First-principles data

- Cu₄Pt [Immm]: SevenNet-l3i5 (machine-learned potential) heat of formation -0.09 eV atom⁻¹
- AuSn2Bi2 [C222]: SevenNet-l3i5 (machine-learned potential) heat of formation -0.03 eV atom⁻¹
- ZrNbO₄ [P-4m2]: MACE-MPA-0 (machine-learned potential) heat of formation -2.95 eV atom⁻¹
- beta-Sn₂Hg₃K₂S₈: PET-OMat-S (machine-learned potential) heat of formation -0.54 eV atom⁻¹